Computed values

C18H10Cl2 [P-1], at 4 GPa by TASK => orientationally averaged effective hole mass (harmonic average) 2.046 m0
K2Li3Br5 [C2/m] by r2SCAN => orientationally averaged effective hole mass (harmonic average) 1.251 m0
BaCuBiS3 [P21/m], -0.75% uniaxial strain along [010] by r2SCAN (remark: doubtful) => orientationally averaged effective hole mass (harmonic average) 1.589 m0
Mg$_2$PbF$_6$ [P$\bar{3}$1m] by r2SCAN (remark: doubtful) => orientationally averaged effective hole mass (harmonic average) 1.241 m0
CaMgLa2O5 [Immm] by PBEsol+D3 (remark: doubtful) => orientationally averaged effective hole mass (harmonic average) 1.311 m0
CdI3 [C2], +0.8% biaxial strain in the (100) plane by PBEsol => orientationally averaged effective hole mass (harmonic average) 1.299 m0, median optical transition energy E$_{med}$ 4.602 eV, E(ε) − E(0) 0.115 meV atom⁻¹, half-trace of the in-plane stress tensor (compression negative) 0.094 GPa
AgPbSeF [P4/nmm], -1% (001) biaxial strain by r2SCAN => orientationally averaged effective hole mass (harmonic average) 0.663 m0, E(ε) − E(0) 1.238 meV atom⁻¹, half-trace of the in-plane stress tensor (compression negative) -0.902 GPa
Lu$_2$S$_2$Te [P$\bar{3}$m1] by SOGGA => orientationally averaged effective hole mass (harmonic average) 0.313 m0
C$_5$H$_5$BrClN [Pca2$_1$], at 2 GPa by LDA (remark: doubtful) => orientationally averaged effective hole mass (harmonic average) 3.057 m0
C$_4$Cl$_3$CoO$_4$Ge [R3] by rVV10 (remark: doubtful) => orientationally averaged effective hole mass (harmonic average) 8.201 m0
ordered Sn$_{0.2}$Ge$_{0.8}$Te [Cm], +1% uniaxial strain parallel to [100] by LDA => orientationally averaged effective hole mass (harmonic average) 0.075 m0
Na$_2$YScTe$_4$ [P2/m] by vdW-DF-C09 => orientationally averaged effective hole mass (harmonic average) 0.291 m0
C$_{14}$H$_{26}$NiO$_6$ [P$\bar{1}$] by HISS (remark: doubtful) => orientationally averaged effective hole mass (harmonic average) 4.236 m0
Mg$_2$TiSiN$_4$ [Pmc2$_1$] by vdW-DF-cx (remark: doubtful) => orientationally averaged effective hole mass (harmonic average) 1.216 m0
InGaS$_3$ [R3m] by r2SCAN+rVV10 (remark: doubtful) => orientationally averaged effective hole mass (harmonic average) 0.789 m0
H$_2$GaCl$_5$ [P1] by GAM (remark: doubtful) => orientationally averaged effective hole mass (harmonic average) 5.492 m0
C28H26Ge2 [P-1] by r2SCAN+D3(BJ) (remark: doubtful) => orientationally averaged effective hole mass (harmonic average) 3.130 m0
RaSnH$_6$ [R$\bar{3}$] by PBEsol => orientationally averaged effective hole mass (harmonic average) 0.765 m0, isotropic shear modulus μ (Hill approximation) 17.12 GPa, Young's modulus E in the Hill approximation 43.47 GPa, second-order elastic constant C$_{11}$ 64.15 GPa, second-order elastic constant C$_{12}$ 13.16 GPa
ScNbO4 [Cmmm], -0.8% uniaxial strain along [100] by HLE16 => orientationally averaged effective hole mass (harmonic average) 2.665 m0
WMo$_2$Se$_4$Te$_2$ [P3m1], +2.4% uniaxial strain parallel to [11$\bar{2}$0] by r2SCAN+D3(BJ) => orientationally averaged effective hole mass (harmonic average) 0.796 m0, E(ε) − E(0) 5.789 meV atom⁻¹, uniaxial stress (tension positive) 3.435 GPa
Al$_5$N$_3$As$_2$ [C2] by r2SCAN (remark: doubtful) => orientationally averaged effective hole mass (harmonic average) 1.376 m0
SnZnSSe [P3m1], +3% (0001) biaxial strain by TASK => orientationally averaged effective hole mass (harmonic average) 0.516 m0
ordered Al$_{1.5}$Ga$_{0.5}$Se$_3$ [Cm], (001)-plane biaxial strain: +3%, cell clamped out of plane by MGGAC => orientationally averaged effective hole mass (harmonic average) 0.818 m0
Na$_2$GeN$_2$ [C2/m] by HSE06 (remark: doubtful) => orientationally averaged effective hole mass (harmonic average) 1.837 m0